DFT results

* gas-phase dissociation SiMe3(Me-amd) → SiMe2(Me-amd) + CH3, Me-amd: N,N'-dimethylacetamidinato: ωB97M-V//ωB97X-D3(BJ) (remark: not checked against measurements) D_0 3.60 eV
* the gas-phase dissociation Ga(EtCp)Me2 → Ga(EtCp)Me + CH3: ωB97M-V//ωB97X-D3(BJ) (remark: not checked against measurements) D_0 3.13 eV
* the gas-phase dissociation NClBr → NCl + Br: r²SCAN-D4//ωB97X-D3(BJ) (remark: not checked against measurements) D_0 1.52 eV
* gas-phase dissociation IrMeCl2 → IrMeCl + Cl: PBE0-D3(BJ)//ωB97X-D3(BJ) (remark: not checked against measurements; a ground state's spin is unsure) D_0 3.71 eV
* reaction SCl(g) → S(g) + Cl(g): ωB97M-V//ωB97X-D3(BJ) (remark: not checked against measurements) D_0 3.01 eV
* the gas-phase dissociation Al(vinyl)Cl → AlCl + C2H3: ωB97M-V//ωB97X-D3(BJ) (remark: not checked against measurements) D_0 1.64 eV
* gas-phase dissociation PEt → P + C2H5: PBE0-D3(BJ)//ωB97X-D3(BJ) (remark: not checked against measurements) D_0 2.65 eV
* the gas-phase dissociation NbH5 → NbH4 + H: PBE0-D3(BJ)//ωB97X-D3(BJ) (remark: not checked against measurements) D_0 2.27 eV
* gas-phase dissociation SiCl3(NMe2) → SiCl2(NMe2) + Cl: PBE0-D3(BJ)//ωB97X-D3(BJ) (remark: not checked against measurements) D_0 4.61 eV
* gas-phase dissociation RhCp(CO)(OH2) → RhCp(CO) + H2O: PBE0-D3(BJ)//ωB97X-D3(BJ) (remark: not checked against measurements; a ground state's spin is unsure) D_0 0.73 eV
* the gas-phase dissociation SiEtF2 → SiEtF + F: ωB97M-V//ωB97X-D3(BJ) (remark: not checked against measurements) D_0 5.04 eV
* the gas-phase dissociation (COF)2 → FCO + FCO, parent molecule: oxalyl fluoride: B2GP-PLYP-D3(BJ)//ωB97X-D3(BJ) (remark: not checked against measurements) D_0 3.54 eV
* vapor-phase elimination of atomic Cl from SiCl3(NH2) to give SiCl2(NH2): ωB97M-V//ωB97X-D3(BJ) (remark: not checked against measurements) D_0 4.83 eV
* the gas-phase dissociation AlCl2(OSiH3) → AlCl(OSiH3) + Cl: B2GP-PLYP-D3(BJ)//ωB97X-D3(BJ) (remark: not checked against measurements) D_0 4.94 eV
* the gas-phase dissociation Rh(NO) → Rh + NO: B2GP-PLYP-D3(BJ)//ωB97X-D3(BJ) (remark: not checked against measurements; a ground state's spin is unsure; an atom's spin-orbit lowering may be too small) D_0 3.29 eV
* gas-phase dissociation GeMeCl3 → GeMeCl2 + Cl: PBE0-D3(BJ)//ωB97X-D3(BJ) (remark: not checked against measurements) D_0 3.97 eV
* gas-phase dissociation Al(NEtMe2) → Al + NEtMe2: PBE0-D3(BJ)//ωB97X-D3(BJ) (remark: not checked against measurements) D_0 0.74 eV
* the gas-phase dissociation RuMeF → RuMe + F: CCSD(T)//ωB97X-D3(BJ) (remark: not checked against measurements) D_0 4.68 eV
* gas-phase dissociation AlMe2Br → AlMeBr + CH3: B2GP-PLYP-D3(BJ)//ωB97X-D3(BJ) (remark: not checked against measurements) D_0 3.43 eV
* gas-phase dissociation GeH2(NMe2) → GeH(NMe2) + H: r²SCAN-D4//ωB97X-D3(BJ) (remark: not checked against measurements) D_0 1.81 eV
* gas-phase dissociation BMe2(NMe3) → BMe(NMe3) + CH3: PBE0-D3(BJ)//ωB97X-D3(BJ) (remark: not checked against measurements) D_0 3.86 eV
* the gas-phase dissociation InOCl → InO + Cl: B2GP-PLYP-D3(BJ)//ωB97X-D3(BJ) (remark: not checked against measurements) D_0 3.29 eV
* vapor-phase elimination of atomic Br from RuClBr3 to give RuClBr2: CCSD(T)//ωB97X-D3(BJ) (remark: not checked against measurements; some of this molecule's thresholds have a large triples correction) D_0 1.98 eV
* gas-phase dissociation AlMeCl2 → AlCl2 + CH3: CCSD(T)//ωB97X-D3(BJ) (remark: not checked against measurements) D_0 3.58 eV